DFT results

According to WC, CoCu (P3m1) (lattice parameters set to CoAl values) has a total magnetic moment per atom of 0.85 μB/atom. According to GFN1-xTB (tight binding), TlIn3N4 (P3m1) has a lowest optical phonon frequency at Γ (imaginary shown as negative) of 41.10 cm⁻¹. At the DFT-r2SCAN level, Hf4CN3 (Cmmm) (remark: doubtful) shows a formation energy per atom of -1.84 eV/atom. At the DFT (LDA) level, Fe2PtPd (P4/mmm) shows a mean density of states in a window of roughly ±0.2 eV centred on EF of 0.685 states/eV per atom, a mean Fermi velocity ⟨vF⟩ of 4.525 10⁵ m/s, a degree of spin polarisation around EF of -53.41 % and a largest single-site spin moment (m_max) of 2.901 Bohr magnetons.